compound; space group; system; lab value; functional; result
stannite Ag2S4SnZn; -; -; a = 5.786, c = 10.829 Å (pirquitasite, stannite type); PBEsol; "lattice constant a 5.477 Å; lattice constant c 11.87 Å"
In6WO12; R-3; N substituting for O (4-fold site), 8.33% N; -; r2SCAN; "lattice constant a 9.534 Å; lattice constant c 9.078 Å; mean distance from the doped site to its 4 nearest neighbours 2.255 Å; change in volume per atom 1.386 %"
CN4SiSr2; C2/m; B_Si defect, on 1 of 4 sublattice sites; -; r2SCAN; "lattice constant a 11.08 Å; lattice constant b 3.978 Å; lattice constant c 6.821 Å; mean distance from the doped site to its 2 nearest neighbours 1.334 Å; change in volume per atom -0.139 %"
zinc-blende MgSe; F-43m; Cr substituting for Mg, 1 in 27; -; r2SCAN; "lattice constant a 5.944 Å; mean distance from the doped site to its 4 nearest neighbours 2.549 Å; change in volume per atom -0.151 %"
Al2TiV; I4/mmm; -; -; r2SCAN; "lattice constant a 3.873 Å; lattice constant c 8.008 Å; density 4.223 g/cm³; mean distance to the nearest neighbour 2.739 Å; shortest distance between two atoms 2.739 Å"
MnPt2Zr; I4/mmm; Ag_Pt defect, on 1 of 16 sublattice sites; -; r2SCAN; "lattice constant a 4.120 Å; lattice constant c 7.795 Å; mean distance from the doped site to its 12 nearest neighbours 2.883 Å; change in volume per atom 0.489 %"
La2Pt3Si4Sn; P-4m2; -; -; r2SCAN; "lattice constant a 4.325 Å; lattice constant c 10.23 Å"
B6Co12La; R-3m; -; a = 9.53, c = 7.498 Å (SrNi12B6 type, 300 K); PBEsol; "lattice constant a 9.342 Å; lattice constant c 7.352 Å"